{"formula": "ordered GaI0.5Br0.5", "sg": "C2/m", "case": "-1.6% (001) biaxial strain", "xc": "MS-B86bl", "computed bandgap [eV]": 0.86}
{"formula": "CoNi3S4", "sg": "P-43m", "xc": "PET-OMat-S (machine-learned potential)", "enthalpy of formation [eV atom⁻¹]": -0.36}
{"formula": "Sn2CdO3", "sg": "P21/m", "case": "on the lattice of Sn2ZnO3", "xc": "rev-vdW-DF2", "density of states within about 0.4 eV of the Fermi energy [states/eV per atom]": 0.123}
{"formula": "KNa2VSe4", "sg": "I-42m", "xc": "r2SCAN", "enthalpy of formation [eV atom⁻¹]": -1.13}
{"formula": "YVO4", "sg": "I41/amd", "expt.": "refractive index 1.97 (at 800 nm)", "xc": "HSE06+BSE", "binding energy of the first direct exciton [eV]": 1.065, "lowest bright exciton energy [eV]": 4.043, "589 nm refractive index with excitonic contributions included": 2.105}
{"formula": "Ga3AlBSb5", "sg": "R3m", "case": "+2% biaxial strain in the (0001) plane", "xc": "r2SCAN", "density of states within about 0.2 eV of the Fermi energy [states/eV per atom]": 0.044, "E(ε) − E(0) [meV/atom]": 8.389, "mean in-plane stress (negative in compression) [GPa]": 2.403}
{"formula": "HfNbLiCuSn4", "sg": "Pmm2", "xc": "rSCAN", "remark": "doubtful: it includes the strain energy of another functional's geometry", "enthalpy of formation [eV atom⁻¹]": -0.17}
{"formula": "ZrRhGa", "sg": "P-6m2", "xc": "SevenNet-l3i5 (machine-learned potential)", "remark": "without LO-TO splitting", "top zone-centre optical mode [cm-1]": 190}
{"formula": "Sr3Fe3Si2SbO14", "sg": "P321", "case": "spins up-up-down", "xc": "HSE06", "computed bandgap [eV]": 4.02}
{"formula": "Mg3Lu4Al", "sg": "P4/mmm", "xc": "r2SCAN", "average volume per atom [Å3/atom]": 24.5}
{"formula": "V6NiSn", "sg": "Pm-3", "xc": "SevenNet-l3i5 (machine-learned potential)", "enthalpy of formation [eV atom⁻¹]": -0.06}
{"formula": "Y4PbPTe2", "sg": "Imma", "xc": "HSE03", "average volume per atom [Å3/atom]": 28.1}